DFT results

When monoclinic Bi<sub>4</sub>Sc<sub>4</sub>Se<sub>8</sub>TeS<sub>3</sub> (Pm) is calculated with rev-vdW-DF2, the crystal density is 5.890 g/cm³, the avg. NN distance r<sub>NN</sub> is 2.742 Å, the a-axis lattice constant is 6.882 Å, the b is 3.989 Å, the c lattice constant is 19.37 Å and the angle β between the conventional lattice vectors a and c is 97.13 °.

We ran PET-MAD-S 1.6 (machine-learned potential) on Mg3SnSe2Te2 (R3m) (-1.2% biaxial strain in the (11-20) plane) and found that its strain energy E<sub>s</sub> is 2.374 meV atom⁻¹ and its mean in-plane stress σ<sub>∥</sub> (positive = tensile) is -1.270 GPa.

When rhombohedral AsNi<sub>2</sub>GaO<sub>6</sub> (R3) is calculated with r2SCAN, the m<sub>e</sub>* is 0.35 m_e.

When trigonal CsGeSbI<sub>6</sub> (P-31m) is calculated with HSE06, the crystal density is 4.099 g/cm³, the avg. NN distance r<sub>NN</sub> is 3.106 Å, the a-axis lattice constant is 7.960 Å and the c lattice constant is 16.07 Å.

When tetragonal AgCuHgSnS<sub>4</sub> (I-4) is calculated with PET-OMAD-S (machine-learned potential), the frequency of the lowest Γ-point optical mode (negative values denote imaginary frequencies) is 28.97 cm^-1.

When monoclinic FeTeSe (P2/m) is calculated with r2SCAN, the a-axis lattice constant is 5.061 Å, the b is 3.741 Å, the c lattice constant is 6.018 Å, the crystal density is 7.657 g/cm³, the avg. NN distance r<sub>NN</sub> is 2.446 Å and the angle β between the conventional lattice vectors a and c is 92.90 °.

We ran PBEsol on monoclinic BaTeH<sub>6</sub> (C2) and found that its m<sub>e</sub>* is 0.26 m_e.

When ilmenite-type MnGeO3 (R-3) (-1.5% biaxial strain in the (0001) plane, other dimensions held) is calculated with PBEsol+U, the net magnetic moment μ is 0.00 Bohr magnetons per atom.

When orthorhombic lead orthosilicate (Pmc2<sub>1</sub>) (in the unit cell of Pb<sub>2</sub>GeO<sub>4</sub>) is calculated with BEEF-vdW, the calculated direct band gap is 1.875 eV.

When cubic manganese aluminum (Pm-3m) (+1.6% biaxial strain parallel to (001)) is calculated with PBEsol, the density of states N(E) averaged over approximately E<sub>F</sub> ± 0.2 eV is 0.972 states/eV per atom, the mean carrier speed at the Fermi energy is 2.775 10⁵ m/s, the spin polarisation of the electronic states near the Fermi level is -80.69 %, the largest atomic spin magnetic moment is 1.842 μB, the strain energy E<sub>s</sub> is -0.423 meV atom⁻¹ and the mean in-plane stress σ<sub>∥</sub> (positive = tensile) is 0.618 GPa. In experiments on unstrained MnAl (τ, P4/mmm), the ordered moment is 1.94 μB (for Mn).

When C6H17BiN2O5 (P-1) is calculated with rVV10, the frequency of the lowest Γ-point optical mode (negative values denote imaginary frequencies) is 29.56 cm^-1.

We ran SevenNet-0 (machine-learned potential) on CaGdPTe (R3m) and found that its mean atomic volume is 28.0 A^3/atom.